Simulation summary

Mo$_{8}$WRb$_{8}$Sb$_{6}$TeO$_{48}$ [C2], gap: HSE06 by the Bethe-Salpeter equation (on r2SCAN's bands, from HSE06's gap) -> first bright exciton energy (based on the HSE06 gap) 1.14 eV
Ba$_{6}$Ga$_{10}$Al$_{2}$O$_{25}$ [C2], gap: HSE06 by the Bethe-Salpeter equation (on r2SCAN's bands, from HSE06's gap) -> first bright exciton energy (based on the HSE06 gap) 4.59 eV
Na$_{3}$HI$_{2}$ [Pnma], gap: HSE06 by the Bethe-Salpeter equation (on r2SCAN's bands, from HSE06's gap) -> first bright exciton energy (based on the HSE06 gap) 3.95 eV
normal spinel magnesium orthostannate [Fd-3m], gap: HSE06 by the Bethe-Salpeter equation (on r2SCAN's bands, from HSE06's gap) -> first bright exciton energy (based on the HSE06 gap) 3.42 eV
Lu$_{7}$TlGe$_{4}$O$_{20}$ [Pc], gap: HSE06 by the Bethe-Salpeter equation (on r2SCAN's bands, from HSE06's gap) -> first bright exciton energy (based on the HSE06 gap) 3.41 eV
Al$_{3}$LiNa$_{6}$Ge$_{2}$O$_{12}$ [P1], gap: HSE06 by the Bethe-Salpeter equation (on r2SCAN's bands, from HSE06's gap) -> first bright exciton energy (based on the HSE06 gap) 3.93 eV
PdHf7O16 [Cc], gap: HSE06 by the Bethe-Salpeter equation (on r2SCAN's bands, from HSE06's gap) -> first bright exciton energy (based on the HSE06 gap) 2.55 eV
alpha-PbO2-type germania [Pbcn], gap: HSE06 by the Bethe-Salpeter equation (on r2SCAN's bands, from HSE06's gap) -> first bright exciton energy (based on the HSE06 gap) 3.70 eV
TlAsO3 [R-3], gap: HSE06 by the Bethe-Salpeter equation (on r2SCAN's bands, from HSE06's gap) -> first bright exciton energy (based on the HSE06 gap) 3.16 eV
Sn3SiO4(PO4)2 [P1], gap: HSE06 by the Bethe-Salpeter equation (on r2SCAN's bands, from HSE06's gap) -> first bright exciton energy (based on the HSE06 gap) 4.34 eV